Calculated properties

When the point defect Siᵢ in cubic SrTiO₃ (optimal growth conditions for doping, Si at -0.34 eV on a chemical-potential scale where the pure element is 0) is calculated with r2SCAN with HSE06 band edges (remark: a lower state may be missing; not checked against measurements), the formation energy with Fermi level at valence band top (charge +4) is -8.12 eV and the formation energy with Fermi level in mid gap is -1.45 eV.

When γ-TiCu (P4/nmm) ((100) top surface, current along [010], single crystal with fully diffuse surfaces) is calculated with r2SCAN + a Boltzmann size-effect model (remark: not checked against measurements; its bulk resistivity comes from a calculation that missed its lab check), the thin-film resistivity at 295 K (5 nm thick) is 26.7 μΩ cm, the thin-film resistivity at 295 K (10 nm thick) is 21.4 μΩ cm and the thin-film resistivity at 295 K (20 nm thick) is 18.6 μΩ cm.

We ran ωB97X-D3(BJ) on gaseous CoI2 (name: cobalt diiodide) and found that its harmonic wavenumber (mode 1 of 4 in ascending order) is 51 cm-1, its harmonic wavenumber (mode 2 of 4 in ascending order) is 53 cm-1, its harmonic wavenumber (mode 3 of 4 in ascending order) is 162 cm-1 and its harmonic wavenumber (mode 4 of 4 in ascending order) is 364 cm-1.

We ran r2SCAN with HSE06 band edges + a hydrogenic model with r2SCAN's band mass on the point defect Al_Zn in O1 Zn1 (remark: the host's gap may be too narrow; this method missed its lab check) and found that its transition level above valence band (+1/0) is 2.51 eV and its transition level below conduction band (+1/0) is 0.03 eV. Experiment gives O1 Zn1 (P63mc) a defect level below the conduction band of 65 meV, or 0.065 eV (for Al, donor, Zn site, temperature-dependent Hall) and a defect level below the conduction band of 51.55 meV, or 0.05155 eV (for Al, donor, photoluminescence).

When LaAlGe (I41md) (r2SCAN structure) is calculated with r2SCAN, the mean Fermi velocity is 4.57 ×10⁵ m/s.

We ran r2SCAN ΔSCF on r2SCAN+rVV10 geometries on a Cl atom (bonded to Si of the surface) of reacted SiCl4 (split into Cl3Si (on Ni and Si) and Cl (on Si)) on bare NiSi(010), in the setting Pnma, whose b is the shortest axis (coverage 0.89 per nm²) (remark: its lab check passed, but had no case like this; the thin slab distorts; the surface is metastable, as it has a lower form; other products may be lower) and found that its core-level Cl 2p3/2 binding energy (from the Fermi level, calibrated to one measured line) is 198.60 eV.

When Ag at the Σ19 (116)[1-10] symmetric tilt grain boundary in bcc Mo (one solute atom per 0.61 nm²) is calculated with r2SCAN (remark: only its sign was checked against measurements), the Rice-Wang change in the work of separation per solute atom (negative if embrittling) (solute left where the cleavage finds it) is -0.70 eV and the change in the work of separation per area (solute left where the cleavage finds it) is -0.18 J/m².

We ran ωB97M-V//ωB97X-D3(BJ) on the gas-phase dissociative ionization e⁻ + Ru(C4H6)(CO)3 → Ru(CO)3 + 1,3-C4H6⁺ + 2 e⁻ (ligand: butadiene) (remark: not checked against measurements) and found that its thermochemical threshold energy at 0 K is 11.53 eV.